compound, space group, theory, birefringence magnitude, n, experimental value
lithium hexafluoroaluminate (Li3AlF6), #167, "r2SCAN, of the electrons alone, at long wavelengths", 0.006, 1.323, Li3AlF6 (Pna21): refractive index 1.3714